According to rev-vdW-DF2, the reaction Co(acac)3* → Co(CH3C(O)CHC(CH2)O)(acac)2* + H* on Si-terminated CoSi2(111) precovered with 6.1 H per nm² (1.49 nm² cell, acac: acetylacetonate) (remark: this method missed its lab check on clean surfaces' barriers) has an activation barrier relative to the adsorbed reactant of 0.98 eV.

According to r2SCAN with half a core hole, an O atom (of a hydroxyl; neighbours In at 2.18 Å (which has 5 O), In at 2.20 Å (6 O), Zn at 2.38 Å (5 O); H at 0.998 Å; 1.0 Å from the defect) at interstitial H (charge +1; as a hydroxyl; nearest metals Zn at 2.4 Å, Ga at 2.4 Å, In at 2.4 Å, In at 2.5 Å and Zn at 2.6 Å) in In-Ga-Zn oxide (amorphous, 5:1:3 metal atomic ratio) (broadened by 1 eV, energy scale aligned to the experimental peak of ZnO) (remark: not checked against measurements; a learned potential made the glass) has an O K-edge XAS peak cross-section (1st of 3 peaks) of 0.92 Mb, an oxygen K-edge photoabsorption cross section at peak 2 of 3 of 1.26 Mb and a photoabsorption cross-section σ at the 3rd of 3 O K-edge peaks of 1.26 Mb.

According to harmonic transition-state theory on rev-vdW-DF2, Cl* + H₂O* → OH* + HCl* on Al-terminated Ni₂Al₃(101̄1) (remark: this method missed its lab check on barriers; a lower minimum lies just before the saddle) has a log10 of the forward rate constant in s⁻¹ at 200 °C, per site at unit coverages of 6.0, a log10 of the forward rate constant in s⁻¹ at 300 °C, per site at unit coverages of 7.3 and a log10 of the forward rate constant in s⁻¹ at 400 °C, per site at unit coverages of 8.2.

At the r2SCAN level, vacancy-mediated migration of Sn in trigonal tungsten hemicarbide [P3̄1m] (occupying the W lattice site, associated with a missing W atom) (remark: not checked against measurements; the host rearranges differently round the pair and the lone vacancy) shows an impurity–vacancy binding energy (positive if attractive) of 1.44 eV.

According to ωB97X-D3(BJ), gaseous Hf(NMe2)3(O2CH) (name: tris(dimethylamido)(formato)hafnium) has a vibrational zero-point energy of 7.338 eV.

At the r2SCAN+rVV10//rev-vdW-DF2 level, the reaction Ru(dmpd)2* + H* → Ru(dmpd)* + Hdmpd* on Ru(0001) precovered with 10.1 H per nm² (1.59 nm² cell, Hdmpd: 2,4-dimethyl-1,3-pentadiene, dmpd: 2,4-dimethylpentadienyl) (remark: the same calculation in rev-vdW-DF2 missed its lab check on clean surfaces' barriers; the barrier may be far too high, as the path may not begin at the reactant's lowest pose; the layer rearranges into a higher form than its reference, and a lower one may exist; the search may have missed a lower arrangement of the layer; the path may rise further; a lower path may have been missed; only an estimate, as no saddle converged) shows an activation barrier with respect to the separately adsorbed reactants of 1.34 eV.

According to rev-vdW-DF2, an adatom of Al on the Se face on free-standing monolayer MoSSe (Janus 2H) (remark: such values missed their lab check) has a donor level (+1/0) above E_v of 1.12 eV, a donor level (+1/0) below E_c of 0.50 eV, a Fermi-level position of the +1/0 charge-state transition, with the vacuum level as zero of -4.75 eV, an acceptor level (0/-1) above E_v of 1.86 eV, an acceptor level (0/-1) below E_c of -0.25 eV and a Fermi-level position of the 0/-1 charge-state transition, with the vacuum level as zero of -4.00 eV.

According to RPBE//rev-vdW-DF2, decomposition of adsorbed CH₃OH to adsorbed CH₃ and adsorbed OH on Ir(111) with 7.8 preadsorbed Cl atoms per nm² (1.03 nm² surface supercell) (remark: the search may have missed a lower arrangement of the layer; a lower path, on which other bonds change too, may exist) has a transition-state energy relative to the gas-phase reactant of 3.23 eV and a coverage-induced shift of the transition-state energy from its clean-surface value, both relative to the gas phase of 0.99 eV.